First-principles data

HSE06 hybrid DFT predicts that yttrium niobium silicide (YNbSi) [No. 129] has an average volume per atom of 20.7 Å³ per atom.

AM05 predicts that titanium gallium boride (Ti2GaB3) [No. 44] has a calculated E_g of 0.00 eV.

r²SCAN+D3(BJ) gives ZrSn2S3Se3 [No. 156] (+0.5% (0001) biaxial strain) a lowest zone-center optical phonon frequency (negative if imaginary) of 19.80 cm^-1.

HISS gives intermetallic SrScPt2Zn [No. 119] a calculated E_g of 0.00 eV.

PET-OMAD-S (machine-learned potential) gives ordered In0.5Ga0.5Sb [No. 129] (remark: doubtful: the cell is unstable against strain in DFT) a Hill-averaged shear modulus G_H of 16.07 GPa, an E_Hill of 43.23 GPa, an elastic modulus C11 of 61.05 GPa, an elastic modulus C12 of 42.21 GPa, an elastic modulus C13 of 31.79 GPa and an elastic modulus C33 of 85.57 GPa.

DFT (PBEsol) gives titanium tantalum antimonide (TiTaSb) [No. 139] (shear strain of +3.6% between the [001] and [110] directions) (remark: without LO-TO splitting) an ω_max(Γ) of 249 cm^-1.

PET-MAD-S 1.6 (machine-learned potential) predicts that Ag2Ga2STe3 [C2] has a lowest zone-center optical phonon frequency (negative if imaginary) of 27.46 cm^-1.

r²SCAN+rVV10+SOC gives yttrium silver lead sulfide (YAgPb2S4) [No. 10] (same cell size and shape as YAgSn2S4) a calculated smallest valence-to-conduction band gap at the same k-point of 1.261 eV.